Calculated properties

formula, space group, system, theory, remark, result
low quartz (silicon dioxide), -, "Cu interstitial next to a Sn atom occupying a Si lattice site (Cu_i–Sn_Si), charge 0, spin 1/2, about C1 symmetry, nucleus: O with 1 Si at 1.59 Å and 1 Sn at 1.97 Å, 1.97 Å from the atom with the most spin", PBEsol on HSE06 geometries, this charge is never the stable one, ¹⁷O A_iso -103 MHz; electron–nuclear dipolar coupling constant T for ¹⁷O (A∥ = A_iso + 2T) -22.5 MHz; ¹⁷O nuclear quadrupole coupling e²Qq/h -4.18 MHz; net spin within the atom's Voronoi cell 0.143 electrons
monoclinic HfO2, P21/c, "F on O's site next to Sr on Hf's site, charge 0, spin 1/2, on the O site with 3 Hf at a mean 2.08 Å, about C1 symmetry, nucleus: O with 1 O at 2.09 Å and 4 Hf at 2.19 to 2.43 Å, 2.09 Å from the atom with the most spin", DD-PBE0 on HSE06 geometries, this charge is never the stable one, ¹⁷O A_iso -77.5 MHz; electron–nuclear dipolar coupling constant T for ¹⁷O (A∥ = A_iso + 2T) -66.4 MHz; ¹⁷O nuclear quadrupole coupling e²Qq/h -6.24 MHz; net spin within the atom's Voronoi cell 0.406 electrons
MgO, Fm-3m, "B on Mg's site next to interstitial H, charge +1, spin 1/2, about Cs symmetry, nucleus: O with 1 H at 1.15 Å and 5 Mg at 2.12 to 2.14 Å, 2.62 Å from the atom with the most spin", r2SCAN on HSE06 geometries, this charge is never the stable one; in a test radical the isotropic part was over 25% off the all-electron value, ¹⁷O A_iso -140 MHz; electron–nuclear dipolar coupling constant T for ¹⁷O (A∥ = A_iso + 2T) -26.0 MHz
α-quartz GeO2, P3121, "Hf on Ge's site, charge +1, spin 1/2, about C1 symmetry, nucleus: O with 2 Ge at 1.71 to 1.75 Å, 2.83 Å from the atom with the most spin", DFT-HSE06, -, ¹⁷O A_iso 1.58 MHz; electron–nuclear dipolar coupling constant T for ¹⁷O (A∥ = A_iso + 2T) -6.20 MHz; ¹⁷O nuclear quadrupole coupling e²Qq/h -7.97 MHz; η 0.56; net spin within the atom's Voronoi cell 0.033 electrons; site-projected net spin of p character (PAW sphere) 0.030 electrons
rutile stannic oxide, P42/mnm, "missing O atom next to a Zn atom occupying a Sn lattice site (V_O–Zn_Sn), charge +1, spin 1/2, about Cs symmetry, nucleus: O with 2 Sn at 2.15 to 2.17 Å and 1 Zn at 2.30 Å, with the most spin", DD-PBE0 on HSE06 geometries, -, ¹⁷O A_iso -51.1 MHz; electron–nuclear dipolar coupling constant T for ¹⁷O (A∥ = A_iso + 2T) -134 MHz; ¹⁷O nuclear quadrupole coupling e²Qq/h -13.9 MHz; net spin within the atom's Voronoi cell 0.921 electrons
tetragonal SrTiO3, I4/mcm, "Mn on Ti's site, charge -1, spin 2, about C1 symmetry, nucleus: O with 1 Ti at 1.93 Å, 1 Mn at 1.94 Å and 4 Sr at 2.71 to 2.79 Å, 1.94 Å from the atom with the most spin", DFT-HSE06, some of the distortion may be the host's own, ¹⁷O A_iso 0.27 MHz; electron–nuclear dipolar coupling constant T for ¹⁷O (A∥ = A_iso + 2T) 1.34 MHz; ¹⁷O nuclear quadrupole coupling e²Qq/h -3.07 MHz; η 0.11; net spin within the atom's Voronoi cell 0.016 electrons; spin-up minus spin-down s occupation in the atom's PAW sphere -0.001 electrons
hafnium zirconate, Pc, "Ta atom occupying a Hf lattice site next to a La atom occupying a Hf lattice site (Ta_Hf–La_Hf), polar orthorhombic phase, Hf and Zr in alternate (001) planes, charge -1, spin 1/2, about C1 symmetry, nucleus: O with 1 Ta at 1.97 Å, 1 Zr at 2.08 Å and 1 La at 2.40 Å, 1.97 Å from the atom with the most spin", DFT-HSE06, -, ¹⁷O A_iso 3.75 MHz; electron–nuclear dipolar coupling constant T for ¹⁷O (A∥ = A_iso + 2T) -4.90 MHz; ¹⁷O nuclear quadrupole coupling e²Qq/h 2.42 MHz; η 0.75; net spin within the atom's Voronoi cell 0.049 electrons; site-projected net spin of p character (PAW sphere) 0.007 electrons
hexagonal lanthanum(III) oxide, -, "Cr atom occupying a La lattice site (Cr_La), charge -1, spin 2, about C1 symmetry, nucleus: O with 3 La at 2.27 to 2.34 Å, 3.29 Å from the atom with the most spin", DD-PBE0 on HSE06 geometries, -, ¹⁷O A_iso -1.54 MHz; electron–nuclear dipolar coupling constant T for ¹⁷O (A∥ = A_iso + 2T) -0.49 MHz; ¹⁷O nuclear quadrupole coupling e²Qq/h 1.05 MHz; net spin within the atom's Voronoi cell 0.014 electrons
alpha-Al2O3, R-3c, "Rh on Al's site, charge -2, spin 1, about C3 symmetry, nucleus: O with 4 Al at 1.80 to 2.08 Å, 4.25 Å from the atom with the most spin, mean of 3 alike", PBEsol on HSE06 geometries, -, ¹⁷O A_iso -2.63 MHz; electron–nuclear dipolar coupling constant T for ¹⁷O (A∥ = A_iso + 2T) -0.34 MHz; net spin within the atom's Voronoi cell 0.004 electrons
monoclinic zirconium oxide, -, "Sr atom occupying a Zr lattice site next to a C atom occupying an O lattice site (Sr_Zr–C_O), charge -1, spin 1/2, on the O site with 3 Zr at a mean 2.09 Å, about C1 symmetry, nucleus: O with 3 Zr at 2.04 to 2.16 Å, 2.73 Å from the atom with the most spin", PBEsol on HSE06 geometries, -, ¹⁷O A_iso -6.89 MHz; electron–nuclear dipolar coupling constant T for ¹⁷O (A∥ = A_iso + 2T) -4.23 MHz; net spin within the atom's Voronoi cell 0.036 electrons
rutile TiO2, P42/mnm, "Co on Ti's site, charge 0, spin 1/2, about C1 symmetry, nucleus: O with 2 Ti at 1.87 to 2.07 Å and 1 Co at 1.89 Å, 1.89 Å from the atom with the most spin", DD-PBE0 on HSE06 geometries, "a lower, rearranged state exists", ¹⁷O A_iso -1.92 MHz; electron–nuclear dipolar coupling constant T for ¹⁷O (A∥ = A_iso + 2T) 5.67 MHz; ¹⁷O nuclear quadrupole coupling e²Qq/h -5.50 MHz; net spin within the atom's Voronoi cell 0.003 electrons
HfSiO4, I41/amd, "P on Si's site next to interstitial H, charge -1, spin 1/2, about C1 symmetry, nucleus: O with 1 P at 1.70 Å and 2 Hf at 2.10 to 2.11 Å, 1.7 Å from the atom with the most spin", PBEsol on HSE06 geometries, this charge is never the stable one, ¹⁷O A_iso -24.4 MHz; electron–nuclear dipolar coupling constant T for ¹⁷O (A∥ = A_iso + 2T) -9.15 MHz; ¹⁷O nuclear quadrupole coupling e²Qq/h -3.41 MHz; net spin within the atom's Voronoi cell 0.066 electrons